DFT results

With DFT-r2SCAN, we obtain for WNbSSe3 [Pmm2] (remark: doubtful: it includes the strain energy of another functional's geometry) an energy of formation of -0.9 eV/atom.
With r2SCAN+D4, we obtain for an atomically thin sheet of MgCl2 (remark: doubtful: it includes the strain energy of another functional's geometry) an energy of formation of -2.2 eV/atom.
With PBE+D3(BJ), we obtain for WVSeSTe2 [P3m1] (2 + 2 superlattice) an energy of formation of -0.5 eV/atom.
Calculations on Al2Cu2AgNi [P4mm] ((1+1) SL) with DFT (LDA) (remark: doubtful: it includes the strain energy of another functional's geometry) yield an energy of formation of -0.2 eV/atom.
Calculations on millerite (NiS) [R3m] with WC (remark: doubtful: it includes the strain energy of another functional's geometry) yield an energy of formation of -0.5 eV/atom. Experimentally, it has a formation enthalpy of -82 kJ/mol, or -0.425 eV/atom (millerite, 298.15 K).
With rev-vdW-DF2, we obtain for an atomically thin sheet of MoTe2 an energy of formation of -0.2 eV/atom.
Calculations on HfZrCN [P3m1] (2 + 2 superlattice) with DFT-PBE (remark: doubtful: it includes the strain energy of another functional's geometry) yield an energy of formation of -1.3 eV/atom.
With DFT-PBEsol, we obtain for ZnAuY [I4mm] an energy of formation of -0.5 eV/atom.
Calculations on NbTaCN [Pm] with MACE-MPA-0 (machine-learned potential) yield an energy of formation of -0.6 eV/atom.
Calculations on an atomically thin sheet of PtSe2 with SCAN (remark: doubtful: it includes the strain energy of another functional's geometry) yield an energy of formation of -0.5 eV/atom.
With PET-OMAD-S (machine-learned potential), we obtain for MgPbSe2 [P63mc] an energy of formation of -0.7 eV/atom.
With DFT-PBEsol, we obtain for W2Nb [Fmmm] an energy of formation of -0.1 eV/atom.